First-principles data

crystal	case	theory	remark	result
amorphous In2O3	In atom (neighbours O at 2.02, 2.08, 2.12, 2.20 and 2.24 Å; nearest metal In at 3.22 Å; 2.21 Å from the defect) at an O vacancy (charge +2; the missing O was bonded to 3 In; nearest metals In at 2.2 Å, In at 2.4 Å, In at 2.6 Å, In at 3.2 Å and In at 3.6 Å)	LAK on r²SCAN geometries	such values missed their lab check, which had only other elements; a learned potential made the glass	indium-115 quadrupolar coupling C_Q -261 MHz; ηQ 0.59
InGaZnO4 quenched into the amorphous state at 3 K ps⁻¹	In atom (bonded to 6 O; to 5 O without the defect; 3.66 Å from the defect) at interstitial H (charge -1; as a hydroxyl; nearest metals Zn at 2.5 Å, Zn at 2.6 Å, Ga at 2.7 Å, Zn at 2.8 Å and Ga at 3.2 Å)	LAK on r²SCAN geometries	such values missed their lab check, which had only other elements; a learned potential made the glass; metals trap two of the electrons, and in HSE06 such forms are almost never as stable as charge +1; includes a lasting rearrangement of the glass	indium-115 quadrupolar coupling C_Q 231 MHz
amorphous indium gallium zinc oxide with an atomic ratio of In:Ga:Zn = 2:1:1	In atom (bonded to 6 O; 2.45 Å from the defect) at an O vacancy holding one H (charge +1; as H on metal; the missing O was bonded to 3 In and 1 Zn; nearest metals In at 1.9 Å, In at 2.5 Å, Zn at 2.6 Å, In at 2.7 Å and In at 3.3 Å)	LAK on r²SCAN geometries	such values missed their lab check, which had only other elements; a learned potential made the glass; includes a lasting rearrangement of the glass	indium-115 quadrupolar coupling C_Q -276 MHz
amorphous indium gallium zinc oxide with an atomic ratio of In:Ga:Zn = 4:2:3	In atom (bonded to 5 O and 1 H; to 5 O without the defect; 1.92 Å from the defect) at interstitial H (charge -1; as H on metal; nearest metals Zn at 1.6 Å, In at 1.9 Å, In at 2.4 Å, In at 3.1 Å and In at 3.2 Å)	LAK on r²SCAN geometries	such values missed their lab check, which had only other elements; a learned potential made the glass; usually not the lowest form at this charge; includes a lasting rearrangement of the glass	indium-115 quadrupolar coupling C_Q -58 MHz
amorphous indium gallium zinc oxide with an atomic ratio of In:Ga:Zn = 3:1:1	In atom (bonded to 6 O at 2.10 to 2.28 Å), quenched, defect-free, sample ID 1	r²SCAN with semicore states	such values missed their lab check, which had only other elements; a learned potential made the glass	indium-115 quadrupolar coupling C_Q -231 MHz
amorphous indium gallium zinc oxide with an atomic ratio of In:Ga:Zn = 3:1:2	In atom (bonded to 6 O at 2.11 to 2.33 Å), quenched, defect-free, sample ID 3	HSE06 on r²SCAN geometries	such values missed their lab check, which had only other elements; a learned potential made the glass	indium-115 quadrupolar coupling C_Q -174 MHz
amorphous In-Ga oxide (In:Ga = 1:1)	In atom (bonded to 6 O at 2.10 to 2.37 Å), defect-free, quenched sample 3	DFT (r2SCAN)	such values missed their lab check, which had only other elements; a learned potential made the glass	indium-115 quadrupolar coupling C_Q 191 MHz; ηQ 0.87
In-Zn-O in the amorphous phase (In:Zn at. ratio 2:1)	In atom (bonded to 6 O; 3.75 Å from the defect) at an O vacancy holding one H (charge +1; as H on metal; the missing O was bonded to 2 In and 2 Zn; nearest metals In at 2.1 Å, Zn at 2.2 Å, Zn at 2.6 Å, In at 2.6 Å and Zn at 3.3 Å)	LAK on r²SCAN geometries	such values missed their lab check, which had only other elements; a learned potential made the glass	indium-115 quadrupolar coupling C_Q -230 MHz